{"formula": "Co1 Mn2 O6", "sg": "C2/m, #12", "case": "two-dimensional structure, 2 layers", "xc": "HSEsol", "remark": "not the ground state", "electron affinity [eV]": 6.91}